Relaxed structures from a DFT study of interstitial He at the 90° Shockley partial in Ge (Fd-3m)

They can include metastable forms and reference structures, such as a clean host or a free molecule. Learned potentials proposed many of the starting structures, and made any amorphous part.

The defect in the dipole's cell (Ge576He, charge +2), relaxed in r2SCAN:
577
Lattice="19.6666 -19.7399 -0.006 21.9507 19.7399 -0.0039 0 0 16.0607" pbc="T T T"
Ge 17.174 -13.564 0.032
Ge 24.108 -13.547 0.037
Ge 19.488 -12.74 0.029
Ge 26.379 -12.671 0.031
Ge 12.45 -10.284 0.024
Ge 7.8 -6.942 0.049
Ge 10.131 -6.043 0.045
Ge 37.48 0.408 0.035
Ge 32.034 3.592 0.02
Ge 32.054 6.094 0.014
Ge 34.395 6.952 0.023
Ge 27.412 9.461 -0.003
Ge 29.749 10.297 0.027
Ge 15.854 12.683 0.043
Ge 22.723 12.737 0.026
Ge 18.138 13.51 0.006
Ge 25.033 13.563 0.037
Ge 18.057 15.948 0.025
Ge 21.935 -16.852 0.083
Ge 17.279 -16.026 0.071
Ge 10.121 -3.52 0.068
Ge 33.336 -2.978 0.131
Ge 5.286 -2.87 0.103
Ge 39.771 -0.427 0.086
Ge 36.928 2.84 0.066
Ge 9.035 3.029 0.115
Ge 4.542 3.733 0.094
Ge 24.931 16.026 0.075
Ge 20.312 16.839 0.06
Ge 2.594 0.422 0.17
Ge 4.944 -0.409 0.252
Ge 9.484 0.651 0.542
Ge 33.927 -0.646 0.705
Ge 11.859 0.665 1.491
Ge 36.217 -0.605 1.825
Ge 30.2 -0.451 1.836
Ge 16.444 -0.419 1.767
Ge 23.394 -0.411 1.842
Ge 18.804 0.405 1.835
Ge 25.753 0.418 1.8
Ge 29.775 -10.224 1.946
Ge 32.09 -7.081 1.947
Ge 20.653 -6.177 1.947
Ge 27.548 -6.148 1.942
Ge 20.771 -3.709 1.91
Ge 27.631 -3.698 1.923
Ge 13.729 -3.633 1.898
Ge 16.13 -2.869 1.896
Ge 23.104 -2.867 1.908
Ge 19.097 2.859 1.897
Ge 26.063 2.87 1.914
Ge 12.304 3.046 1.863
Ge 28.457 3.65 1.926
Ge 21.428 3.698 1.911
Ge 14.616 3.751 1.88
Ge 14.677 6.192 1.927
Ge 16.981 6.986 1.949
Ge 10.118 7.101 1.941
Ge 12.429 10.242 1.949
Ge 20.655 -13.562 2.041
Ge 15.938 -12.802 2.028
Ge 22.951 -12.731 2.037
Ge 15.939 -10.311 2
Ge 22.918 -10.27 1.995
Ge 18.274 -9.481 1.991
Ge 11.283 -9.426 2.033
Ge 25.212 -9.422 1.988
Ge 18.321 -7.006 1.953
Ge 25.244 -6.97 1.956
Ge 11.302 -6.916 2.039
Ge 13.66 -6.119 1.955
Ge 36.611 -3.017 2.041
Ge 29.94 -2.914 1.957
Ge 35.562 3.538 2.047
Ge 28.534 6.133 1.969
Ge 35.547 6.06 2.028
Ge 21.545 6.162 1.951
Ge 7.846 6.258 2.049
Ge 30.891 6.931 2.036
Ge 23.872 6.992 1.961
Ge 17.007 9.432 1.993
Ge 30.911 9.437 2.035
Ge 23.912 9.459 1.998
Ge 19.3 10.267 1.996
Ge 26.238 10.28 2.008
Ge 19.267 12.725 2.034
Ge 26.218 12.754 2.042
Ge 21.56 13.555 2.039
Ge 18.474 -16.859 2.076
Ge 20.766 -16.023 2.082
Ge 34.375 -6.289 2.066
Ge 6.591 -6.145 2.062
Ge 34.335 -3.87 2.147
Ge 6.513 -3.67 2.099
Ge 8.831 -2.77 2.115
Ge 40.759 0.415 2.14
Ge 33.103 2.768 2.103
Ge 5.684 2.895 2.112
Ge 7.907 3.825 2.11
Ge 21.454 16.014 2.074
Ge 23.744 16.849 2.09
Ge 1.486 -0.424 2.176
Ge 6.051 0.442 2.285
Ge 32.475 0.359 2.355
Ge 8.43 -0.327 2.48
Ge 12.928 -0.316 3.572
Ge 19.924 -0.426 3.85
Ge 15.325 0.42 3.751
Ge 29.026 0.375 3.802
Ge 28.618 -7.038 3.948
Ge 30.933 -6.347 3.949
Ge 17.28 -3.705 3.91
Ge 24.204 -3.701 3.925
Ge 19.638 -2.884 3.914
Ge 26.513 -2.875 3.921
Ge 12.561 -2.766 3.897
Ge 26.716 -0.417 3.865
Ge 22.274 0.418 3.86
Ge 15.667 2.867 3.881
Ge 22.559 2.875 3.919
Ge 17.985 3.685 3.908
Ge 24.913 3.704 3.926
Ge 11.255 3.932 3.895
Ge 11.259 6.333 3.937
Ge 13.574 7.036 3.937
Ge 17.15 -13.586 4.038
Ge 19.468 -12.757 4.037
Ge 26.365 -12.695 4.045
Ge 12.445 -10.298 4.035
Ge 19.444 -10.29 4.002
Ge 26.33 -10.261 4
Ge 14.781 -9.461 4.003
Ge 21.758 -9.461 3.995
Ge 28.62 -9.454 3.955
Ge 14.819 -6.974 3.966
Ge 21.794 -6.997 3.96
Ge 17.171 -6.174 3.954
Ge 24.103 -6.159 3.957
Ge 30.891 -3.95 3.952
He 35.194 -1.679 4.034
Ge 37.087 0.365 4.016
Ge 29.553 2.803 3.976
Ge 36.866 2.837 4.044
Ge 18.094 6.146 3.953
Ge 25.027 6.172 3.966
Ge 34.384 6.931 4.042
Ge 20.404 6.98 3.962
Ge 27.375 6.98 3.981
Ge 20.442 9.443 4
Ge 13.576 9.457 3.961
Ge 27.412 9.462 4.014
Ge 15.876 10.241 4.01
Ge 22.75 10.274 4.009
Ge 29.75 10.294 4.045
Ge 22.721 12.739 4.044
Ge 21.928 -16.859 4.097
Ge 17.24 -16.053 4.059
Ge 24.095 -13.562 4.051
Ge 7.801 -6.944 4.064
Ge 10.133 -6.044 4.06
Ge 10.124 -3.522 4.083
Ge 33.091 -3.056 4.138
Ge 5.284 -2.872 4.119
Ge 39.515 -0.433 4.079
Ge 9.036 3.029 4.13
Ge 31.988 3.58 4.129
Ge 4.534 3.723 4.108
Ge 32.034 6.083 4.081
Ge 15.848 12.671 4.07
Ge 18.115 13.538 4.052
Ge 25.031 13.562 4.054
Ge 18.029 15.988 4.106
Ge 24.928 16.025 4.091
Ge 20.285 16.854 4.081
Ge 2.59 0.418 4.188
Ge 4.942 -0.411 4.27
Ge 32.536 -0.677 4.615
Ge 9.489 0.651 4.556
Ge 11.863 0.665 5.505
Ge 30.231 -0.68 5.615
Ge 16.446 -0.419 5.784
Ge 27.545 -3.775 5.939
Ge 20.767 -3.708 5.93
Ge 13.731 -3.635 5.913
Ge 29.84 -3.065 5.937
Ge 16.131 -2.87 5.911
Ge 23.095 -2.869 5.931
Ge 23.339 -0.41 5.896
Ge 18.806 0.403 5.854
Ge 25.663 0.436 5.882
Ge 19.097 2.857 5.914
Ge 12.304 3.047 5.878
Ge 21.427 3.696 5.929
Ge 14.616 3.752 5.895
Ge 14.676 6.193 5.941
Ge 15.977 -12.758 6.044
Ge 22.937 -12.745 6.049
Ge 15.958 -10.282 6.014
Ge 22.9 -10.287 6.01
Ge 29.773 -10.226 5.961
Ge 18.288 -9.465 6.005
Ge 11.284 -9.43 6.048
Ge 25.193 -9.45 6.003
Ge 32.086 -7.091 5.968
Ge 18.326 -6.996 5.968
Ge 25.212 -7.005 5.971
Ge 20.655 -6.173 5.964
Ge 27.509 -6.208 5.954
Ge 13.661 -6.121 5.969
Ge 26.034 2.882 5.95
Ge 28.421 3.677 5.975
Ge 21.546 6.161 5.967
Ge 28.52 6.151 6.002
Ge 16.981 6.982 5.966
Ge 23.872 6.991 5.978
Ge 10.119 7.1 5.957
Ge 17.006 9.427 6.012
Ge 23.913 9.458 6.013
Ge 12.432 10.234 5.97
Ge 19.298 10.264 6.013
Ge 26.239 10.28 6.025
Ge 18.441 -16.862 6.077
Ge 20.743 -16.034 6.087
Ge 13.651 -13.601 6.055
Ge 20.639 -13.573 6.051
Ge 11.304 -6.919 6.053
Ge 34.359 -6.244 6.061
Ge 6.593 -6.147 6.077
Ge 34.288 -3.807 6.122
Ge 6.515 -3.672 6.112
Ge 36.529 -2.902 6.113
Ge 8.833 -2.77 6.128
Ge 40.662 0.405 6.1
Ge 33.346 2.776 6.117
Ge 5.686 2.895 6.125
Ge 35.676 3.66 6.068
Ge 7.908 3.825 6.125
Ge 7.846 6.257 6.064
Ge 30.879 6.945 6.075
Ge 30.909 9.446 6.062
Ge 19.264 12.72 6.05
Ge 26.22 12.753 6.056
Ge 21.552 13.564 6.052
Ge 21.445 16.028 6.088
Ge 23.737 16.853 6.101
Ge 1.425 -0.424 6.156
Ge 36.14 -0.435 6.193
Ge 6.06 0.443 6.294
Ge 8.436 -0.327 6.492
Ge 33.74 0.329 6.463
Ge 12.93 -0.316 7.588
Ge 29.242 0.319 7.683
Ge 26.852 -0.42 7.819
Ge 15.326 0.42 7.768
Ge 30.941 -3.922 7.949
Ge 17.278 -3.704 7.929
Ge 24.206 -3.694 7.946
Ge 19.636 -2.884 7.935
Ge 26.517 -2.87 7.936
Ge 12.562 -2.766 7.911
Ge 19.906 -0.426 7.883
Ge 22.245 0.421 7.906
Ge 29.627 2.774 7.94
Ge 15.665 2.869 7.897
Ge 22.55 2.876 7.944
Ge 17.984 3.682 7.924
Ge 11.255 3.932 7.911
Ge 19.452 -10.277 8.019
Ge 26.333 -10.258 8.015
Ge 14.788 -9.455 8.02
Ge 21.764 -9.454 8.013
Ge 28.626 -9.448 7.972
Ge 14.821 -6.97 7.983
Ge 21.798 -6.99 7.978
Ge 28.628 -7.029 7.964
Ge 30.945 -6.323 7.966
Ge 17.173 -6.172 7.971
Ge 24.108 -6.156 7.974
Ge 24.901 3.712 7.959
Ge 18.094 6.142 7.969
Ge 25.021 6.178 7.99
Ge 11.259 6.333 7.954
Ge 13.576 7.033 7.955
Ge 20.404 6.977 7.977
Ge 27.368 6.991 8.008
Ge 20.443 9.44 8.014
Ge 13.578 9.453 7.98
Ge 27.411 9.47 8.035
Ge 15.871 10.259 8.016
Ge 22.75 10.275 8.021
Ge 21.921 -16.858 8.101
Ge 17.277 -16.024 8.087
Ge 17.171 -13.56 8.058
Ge 24.094 -13.561 8.063
Ge 19.485 -12.742 8.055
Ge 26.365 -12.693 8.059
Ge 12.449 -10.288 8.053
Ge 7.801 -6.94 8.083
Ge 10.134 -6.045 8.074
Ge 10.125 -3.522 8.097
Ge 5.286 -2.869 8.127
Ge 36.914 2.885 8.092
Ge 9.036 3.03 8.145
Ge 32.074 3.521 8.103
Ge 4.53 3.723 8.117
Ge 32.065 6.048 8.077
Ge 34.399 6.946 8.06
Ge 29.749 10.3 8.067
Ge 15.837 12.697 8.066
Ge 22.722 12.741 8.052
Ge 18.111 13.548 8.057
Ge 25.032 13.565 8.064
Ge 18.011 16.005 8.106
Ge 24.932 16.029 8.099
Ge 20.28 16.857 8.102
Ge 33.165 -3.017 8.152
Ge 39.612 -0.418 8.152
Ge 2.574 0.417 8.164
Ge 37.255 0.425 8.174
Ge 4.933 -0.409 8.261
Ge 32.722 -0.636 8.599
Ge 9.491 0.653 8.569
Ge 11.863 0.666 9.52
Ge 30.354 -0.648 9.593
Ge 16.439 -0.419 9.807
Ge 20.774 -3.702 9.949
Ge 27.594 -3.743 9.943
Ge 13.728 -3.634 9.93
Ge 29.907 -3.03 9.938
Ge 16.129 -2.87 9.929
Ge 23.105 -2.863 9.95
Ge 23.402 -0.408 9.893
Ge 18.795 0.404 9.882
Ge 25.763 0.419 9.855
Ge 19.091 2.857 9.934
Ge 12.303 3.048 9.895
Ge 21.419 3.697 9.949
Ge 14.615 3.755 9.913
Ge 15.965 -10.272 10.032
Ge 22.914 -10.274 10.026
Ge 29.775 -10.224 9.978
Ge 18.295 -9.457 10.023
Ge 25.207 -9.435 10.019
Ge 32.09 -7.085 9.984
Ge 18.332 -6.989 9.986
Ge 25.231 -6.988 9.986
Ge 20.662 -6.168 9.982
Ge 27.532 -6.184 9.969
Ge 13.661 -6.12 9.986
Ge 26.071 2.872 9.95
Ge 28.473 3.645 9.956
Ge 28.54 6.129 10.001
Ge 14.675 6.197 9.962
Ge 21.543 6.16 9.983
Ge 16.979 6.987 9.976
Ge 23.866 6.996 9.995
Ge 10.118 7.102 9.973
Ge 17.005 9.434 10.016
Ge 23.911 9.462 10.027
Ge 12.434 10.24 9.987
Ge 19.3 10.266 10.021
Ge 26.235 10.288 10.041
Ge 18.477 -16.847 10.099
Ge 20.77 -16.019 10.106
Ge 13.662 -13.583 10.076
Ge 20.656 -13.558 10.068
Ge 15.989 -12.746 10.063
Ge 22.952 -12.733 10.066
Ge 11.286 -9.425 10.065
Ge 11.303 -6.916 10.07
Ge 34.367 -6.247 10.078
Ge 6.59 -6.138 10.09
Ge 34.305 -3.811 10.144
Ge 6.515 -3.665 10.124
Ge 36.537 -2.899 10.112
Ge 8.833 -2.769 10.141
Ge 40.784 0.43 10.125
Ge 33.382 2.766 10.146
Ge 5.679 2.896 10.137
Ge 35.696 3.682 10.096
Ge 7.904 3.825 10.139
Ge 7.845 6.258 10.079
Ge 30.901 6.92 10.075
Ge 30.917 9.432 10.07
Ge 19.27 12.724 10.053
Ge 26.218 12.759 10.07
Ge 21.561 13.559 10.062
Ge 21.46 16.02 10.094
Ge 23.75 16.852 10.112
Ge 1.5 -0.419 10.175
Ge 36.179 -0.441 10.218
Ge 6.052 0.442 10.296
Ge 8.431 -0.326 10.499
Ge 33.803 0.327 10.543
Ge 12.921 -0.316 11.605
Ge 29.322 0.333 11.693
Ge 26.916 -0.413 11.831
Ge 15.316 0.42 11.785
Ge 17.282 -3.7 11.945
Ge 26.557 -2.858 11.947
Ge 12.558 -2.766 11.928
Ge 19.934 -0.424 11.892
Ge 22.291 0.418 11.907
Ge 15.662 2.867 11.913
Ge 17.979 3.688 11.94
Ge 11.252 3.934 11.927
Ge 19.462 -10.268 12.035
Ge 26.342 -10.249 12.032
Ge 14.791 -9.449 12.036
Ge 21.775 -9.445 12.029
Ge 28.634 -9.435 11.989
Ge 14.823 -6.965 11.999
Ge 21.811 -6.981 11.994
Ge 28.643 -7.014 11.981
Ge 30.959 -6.304 11.985
Ge 17.176 -6.168 11.988
Ge 24.124 -6.145 11.99
Ge 30.971 -3.899 11.97
Ge 24.235 -3.683 11.958
Ge 19.641 -2.879 11.95
Ge 29.655 2.787 11.955
Ge 22.563 2.876 11.951
Ge 24.917 3.704 11.956
Ge 18.091 6.148 11.983
Ge 25.027 6.173 11.996
Ge 11.258 6.337 11.971
Ge 13.573 7.045 11.974
Ge 20.402 6.977 11.99
Ge 27.375 6.981 12.005
Ge 20.445 9.437 12.022
Ge 13.576 9.469 12.003
Ge 27.412 9.464 12.041
Ge 15.878 10.252 12.028
Ge 22.751 10.274 12.036
Ge 21.932 -16.852 12.124
Ge 17.299 -16.012 12.105
Ge 24.101 -13.554 12.082
Ge 17.185 -13.549 12.075
Ge 19.497 -12.732 12.071
Ge 26.371 -12.685 12.076
Ge 12.453 -10.281 12.071
Ge 7.799 -6.937 12.091
Ge 10.132 -6.042 12.089
Ge 10.121 -3.52 12.113
Ge 5.29 -2.868 12.144
Ge 39.714 -0.416 12.135
Ge 37.399 0.437 12.111
Ge 36.946 2.885 12.101
Ge 32.103 3.523 12.123
Ge 4.539 3.73 12.137
Ge 32.077 6.051 12.095
Ge 34.408 6.956 12.08
Ge 29.748 10.302 12.068
Ge 15.856 12.685 12.073
Ge 22.726 12.738 12.067
Ge 18.128 13.544 12.063
Ge 25.035 13.565 12.081
Ge 18.042 15.999 12.097
Ge 24.936 16.027 12.115
Ge 20.309 16.852 12.104
Ge 33.206 -3.023 12.188
Ge 2.618 0.427 12.19
Ge 9.032 3.031 12.16
Ge 4.959 -0.406 12.284
Ge 9.478 0.652 12.585
Ge 32.811 -0.646 12.699
Ge 11.854 0.664 13.535
Ge 30.426 -0.615 13.633
Ge 16.442 -0.418 13.815
Ge 13.728 -3.633 13.945
Ge 16.128 -2.869 13.943
Ge 23.432 -0.406 13.908
Ge 18.801 0.406 13.883
Ge 25.807 0.419 13.872
Ge 19.096 2.86 13.944
Ge 12.3 3.045 13.909
Ge 14.612 3.751 13.926
Ge 15.97 -10.266 14.048
Ge 22.92 -10.268 14.043
Ge 29.781 -10.211 13.996
Ge 18.299 -9.453 14.038
Ge 25.214 -9.426 14.035
Ge 18.336 -6.986 14
Ge 25.245 -6.977 14.003
Ge 32.097 -7.046 14.016
Ge 20.667 -6.163 13.995
Ge 27.549 -6.168 13.987
Ge 13.66 -6.119 14.002
Ge 20.784 -3.698 13.96
Ge 27.622 -3.727 13.964
Ge 29.935 -2.988 13.955
Ge 23.12 -2.858 13.959
Ge 26.071 2.875 13.957
Ge 21.427 3.699 13.958
Ge 28.46 3.656 13.954
Ge 28.534 6.138 14.008
Ge 14.676 6.192 13.973
Ge 21.545 6.163 13.997
Ge 16.978 6.987 13.994
Ge 23.872 6.992 14.006
Ge 10.121 7.111 13.991
Ge 17.006 9.434 14.034
Ge 23.912 9.459 14.041
Ge 12.433 10.268 14.012
Ge 19.305 10.254 14.031
Ge 18.477 -16.85 14.124
Ge 20.77 -16.017 14.128
Ge 13.677 -13.578 14.09
Ge 20.658 -13.556 14.087
Ge 15.999 -12.739 14.079
Ge 22.954 -12.728 14.084
Ge 11.284 -9.422 14.079
Ge 11.302 -6.913 14.085
Ge 34.395 -6.267 14.086
Ge 6.591 -6.144 14.106
Ge 6.513 -3.669 14.143
Ge 36.586 -2.904 14.097
Ge 36.378 -0.425 14.116
Ge 40.825 0.432 14.136
Ge 35.725 3.688 14.112
Ge 7.849 6.264 14.097
Ge 30.886 6.949 14.067
Ge 30.911 9.45 14.074
Ge 26.239 10.28 14.053
Ge 19.279 12.705 14.057
Ge 26.219 12.754 14.086
Ge 21.566 13.555 14.078
Ge 21.468 16.015 14.109
Ge 23.756 16.852 14.128
Ge 34.367 -3.843 14.154
Ge 8.831 -2.769 14.159
Ge 1.528 -0.417 14.189
Ge 33.418 2.78 14.172
Ge 5.685 2.899 14.157
Ge 7.908 3.83 14.157
Ge 6.052 0.445 14.328
Ge 8.429 -0.327 14.524
Ge 34.081 0.373 14.504
Ge 12.923 -0.315 15.618
Ge 29.385 0.352 15.743
Ge 15.321 0.421 15.796
Ge 12.558 -2.765 15.943
Ge 19.925 -0.424 15.895
Ge 26.955 -0.416 15.859
Ge 22.276 0.42 15.902
Ge 15.665 2.868 15.926
Ge 11.254 3.931 15.941
Ge 26.358 -10.227 16.047
Ge 21.77 -9.448 16.044
Ge 28.653 -9.399 16.006
Ge 14.822 -6.968 16.014
Ge 21.809 -6.984 16.008
Ge 28.679 -6.963 16.001
Ge 17.173 -6.171 16.001
Ge 30.993 -6.188 16.014
Ge 24.122 -6.144 16.004
Ge 17.281 -3.702 15.957
Ge 24.236 -3.682 15.971
Ge 31.03 -3.739 16.016
Ge 19.64 -2.881 15.959
Ge 26.561 -2.856 15.963
Ge 29.628 2.815 15.956
Ge 22.563 2.877 15.963
Ge 17.983 3.687 15.952
Ge 24.919 3.704 15.968
Ge 18.093 6.148 15.997
Ge 25.027 6.172 16.011
Ge 11.259 6.332 15.984
Ge 13.575 7.035 15.984
Ge 20.404 6.981 16.007
Ge 27.377 6.978 16.023
Ge 20.442 9.444 16.044
Ge 13.58 9.455 16.008
Ge 15.877 10.25 16.049
Ge 19.457 -10.275 16.051
Ge 14.786 -9.454 16.051
Ge 22.751 10.273 16.052
